Calculated properties

[DD-RSH-CAM with spin-orbit coupling] K2Cd3F8 (R-3m): calculated E_g^dir − E_g (DD-RSH-CAM) = 0.00 eV